DFT results

MACE-MPA-0+D3(BJ) (machine-learned potential) predicts that monoclinic TiZrSr2O6 in C2/m, No. 12 has an average volume per atom of 13.1 Å3/atom.